* a shorted capacitor of wurtzite Al0.67Sc0.33N (0001) between Mo(110) electrodes, 8 cation planes thick, ordered alloy with zigzag chains of the rarer cation, bcc Mo strained to fit the film, single domain, with 1/3 O added for each outermost cation at its top interface, polarized toward the top interface: TASK on r2SCAN+rVV10 geometries (remark: not checked against measurements; an interface reacted) ΔΦ_Bn (top interface, vs. stoichiometric interface) -0.19 eV
* monoclinic zirconia in P2_1/c, Sc–vacancy complex (Sc_Zr–V_O), charge +2, spin 1/2, on the O site with 3 Zr at a mean 2.09 Å, about C1 symmetry, nucleus: Zr with 6 O at 2.03 to 2.26 Å, 3.61 Å from the atom with the most spin: HSE06 (remark: the isotropic part is numerically unsure by about 3 MHz; the isotropic part lacks core polarization) ⁹¹Zr isotropic hyperfine coupling constant 1.55 MHz
* product complex of the gas-phase silylation W((CH3)3CN)2(N(CH3)2)2 + SiH4 → W((CH3)3CN)2(N(CH3)2)(SiH3) + HN(CH3)2, singlet: ωB97X-D3(BJ) r(H–N) for the bond made in the reaction 1.02 Å, Mayer bond order of the new H–N bond made by the reaction 0.94
* 4H-silicon carbide, Al–vacancy complex (Al_Si–V_Si), on the hexagonal site of Si and the quasi-cubic site of Si, net spin 3 μB at charge -2 and 2 μB at charge -3: DD-r2SCAN + one-dimensional multiphonon theory with HSE06 coupling (remark: the spin is unsure; the pair isn't bound at some charges; from an extrapolated curve; such values missed their lab check badly, and real capture can be far faster) direct multiphonon electron capture cross-section at 300 K, charge state -2 2.2e-20 cm²